Simulation summary

Q: What does PBEsol on HSE06 geometries give for the Ga_As–N_As pair in As1 Ga1 (charge +1, spin 1/2, about C1 symmetry, nucleus: As with 4 Ga at 2.44 to 2.46 Å, 4.06 Å from the atom with the most spin) (remark: rough, as it's sensitive to the k-mesh)?
A: The quadrupole coupling eQVzz/h of ⁷⁵As is 8.35 MHz.

Task: estimate the rev-vdW-DF2 result for HfF2 adsorbed on Hf/N-terminated HfN(100) (remark: this method missed its lab check).
Answer: formation energy (against Hf(s), HF(g) and H2(g)) -4.18 eV

Q: What does r2SCAN ΔSCF on r2SCAN+rVV10 geometries give for a C atom (bonded to H, 2 C and Zr; one of 5 alike) of intact adsorbed ZrCp(NMe2)3 on Mo(110)-(2×1) with 0.5 ML of O in threefold hollow sites (adsorbate coverage of 0.89 per nm²) (remark: not checked against measurements; at best metastable, as a reacted form is lower; a charge-transfer final state, so the main line may lie higher)?
A: The core-level C 1s binding-energy shift (relative to C bonded to H, 2 C and Zr in gaseous ZrCp(NMe2)3, after adding the adsorbate-free surface's work function) is 0.16 eV.

Task: estimate the HISS result for the H-decorated V_N near the interface between Al2O3 and GaN(0001) (1.5 Å from the Al2O3/Ga-face GaN(0001) interface (interface 1), on the GaN side) (remark: one site in one model; the defect moves or rebonds away from this site; includes a wider rearrangement of the stack; the passivant doesn't stay bonded at the defect; its depth differs with its charge; not checked against measurements).
Answer: binding energy (positive if bound) relative to a free H atom (charge +3 before and after) 0.60 eV, binding energy (positive if bound) relative to a free H atom (charge +2 before and after) 2.99 eV, binding energy (positive if bound) relative to a free H atom (Fermi level at the VBM of GaN) 3.80 eV and binding energy (positive if bound) relative to a free H atom (Fermi level at mid-gap of GaN) 1.84 eV

Q: What does rev-vdW-DF2 give for adsorbed H atom on the Si-terminated (112) surface of tetragonal MoSi2 carrying 1.8 preadsorbed C6H6 per nm² (periodic surface cell of 1.65 square nanometres) (remark: an adsorbed state may be short-lived)?
A: The net Bader charge on the adsorbate is -0.64 e, the work function change on adsorption is 0.06 eV and the highest harmonic wavenumber of the adsorbate is 1950 cm-1.

Q: What does r2SCAN + harmonic transition-state theory give for sulfur hopping between interstitial positions in Mo3 Si1 (space group Pm-3n, no. 223) (in 1 bar H2S + 1 bar H2, dilute limit assumed, compound phases excluded) (remark: not checked against measurements)?
A: The log10 of the permeability in atoms/(m s) (100 °C) is -65.1, the log10 of the permeability in atoms/(m s) (400 °C) is -27.0 and the log10 of the permeability in atoms/(m s) (800 °C) is -9.3.

Task: estimate the transition-state theory with Eckart tunneling on PBE0-D3(BJ)//ωB97X-D3(BJ) result for the gas-phase reaction Rh(CH2CHCH2)(CO)2 + HBr → RhBr(CO)2 + CH3CHCH2 (remark: the same calculation in ωB97M-V missed its lab check on rates).
Answer: log10 of the rate constant in cm³ molecule⁻¹ s⁻¹ (100 °C, high-pressure limit) -18.3, log10 of the rate constant in cm³ molecule⁻¹ s⁻¹ (200 °C, high-pressure limit) -17.3, log10 of the rate constant in cm³ molecule⁻¹ s⁻¹ (300 °C, high-pressure limit) -16.6 and log10 of the rate constant in cm³ molecule⁻¹ s⁻¹ (400 °C, high-pressure limit) -16.1

Task: estimate the r2SCAN with HSE06 band edges result for a Pd_i center in rhombohedral LaAlO3 (remark: a lower state may be missing; less sure for a partly filled d or f shell; r2SCAN misplaces the host's 4f levels; the host's gap may be too narrow).
Answer: transition level above valence band (+2/+1) 2.81 eV, transition level below conduction band (+2/+1) 2.51 eV, transition level above valence band (+1/0) 3.54 eV and transition level below conduction band (+1/0) 1.78 eV

Task: estimate the TASK on r2SCAN geometries result for cubic ZnS (F-43m) doped with I on 1.56% of the S sites (4.0×10²⁰ cm⁻³) (periodically repeated neutral dopants, lattice constants fixed at the undoped r2SCAN values, no SOC) (remark: not checked against measurements).
Answer: Fermi level above the conduction band edge 0.622 eV

Task: estimate the optB86b-vdW on r2SCAN geometries result for Cd impurity in Ni1 Si1 (space group Pnma, no. 62) (chemical potentials bounded by the elemental phases or spontaneous vacancy formation, competing compounds not considered) (remark: not checked against measurements).
Answer: equilibrium activation energy of diffusion as an interstitial, from its most stable site (Ni-rich) 5.02 eV and equilibrium activation energy of diffusion as an interstitial, from its most stable site (Si-rich) 4.04 eV

Q: What does ωB97X-V give for the reactant complex of the gas-phase protolysis RuOF4 + H2O2 → RuO(OOH)F3 + HF (singlet)?
A: The total Hirshfeld charge on the first reactant's atoms is -0.09 e.

Q: What does DFT-r2SCAN give for the Si_N–Si_N pair in beta-Si3N4 (charge state -2, at the N site coordinated by 3 Si at 1.73–1.74 Å)?
A: The Bader charge of N (one atom 3.5 Å from the defect's centre) is -2.33 e, the Bader charge of N (mean over 3 atoms 3.8 Å from the defect's centre) is -2.31 e, the Bader charge of N (one atom 3.9 Å from the defect's centre) is -2.31 e and the Bader charge of N (mean over 2 atoms 4.1 Å from the defect's centre) is -2.31 e.

Q: What does HSE06 on r2SCAN+rVV10 geometries give for Zn- and W-codoped o-ZrO2 (Pca2₁), Zn at 3.12% and W at 3.12% of the cation sublattice (zero external stress, one special quasi-random Zr30ZnWO64 cell, domain-wall-free switching with interchange of the spacer and polar layers) (remark: not checked against measurements; the band's highest image may be no saddle; may be too low, as this method's own top may lie elsewhere; another path to the same state is lower)?
A: The switching barrier is 20.8 meV per formula unit.

Q: What does r2SCAN+rVV10 give for the etch step *TiF2 + *F → TiF3(g) (the Ti is an adatom, and takes F from the terrace) on Ti(0001) with 7.6 F per nm² on its terrace (1.19 nm² cell) (remark: not checked against measurements; r2SCAN+rVV10's magnetism here may be an artefact)?
A: The reaction energy (to the adsorbed products, before desorption) is 0.71 eV.

Q: What does RPBE on r2SCAN+rVV10 geometries give for the Ru/o-Hf0.5Zr0.5O2/Ru stack in short circuit ((111)-oriented Pca2_1 film, (0001)-oriented metal) (6 cation planes thick, ordered alloy, hcp Ru strained to fit the film, abrupt single-domain model, polarization counted from cubic fluorite, with Zr in place of all the outermost cations at its top interface, polarized away from the top interface) (remark: the same calculation in HSE06 missed its lab check)?
A: The electron barrier (interface that the polarization points away from) is 1.64 eV, the electron barrier (interface that the polarization points toward) is 1.80 eV, the hole barrier (interface that the polarization points away from) is 2.49 eV and the hole barrier (interface that the polarization points toward) is 2.32 eV.

Task: estimate the DFT-r2SCAN result for an O atom (bonded to 3 Ga; 2.05 Å from the defect) at an O vacancy with one H 2.8 Å away (charge -1; as H on metal; the missing O was bonded to 3 Ga; the metals nearest to the vacant site are Ga at 1.5 Å, Ga at 1.6 Å, Ga at 2.5 Å, Zn at 3.3 Å and Zn at 3.7 Å) in amorphous Ga-Zn-O with Ga:Zn = 1:2 (remark: not checked against measurements; a learned potential made the glass; metals trap two of the electrons, and in HSE06 such forms are almost never as stable as charge +1; without the cell's charged background, about 0.2 eV higher per unit of positive charge; with the core hole its sign may differ).
Answer: initial-state O 1s binding-energy shift (relative to its element's mean in the defect-free film) 0.30 eV and initial-state O 1s binding-energy shift (relative to the same atom without the defect) 0.17 eV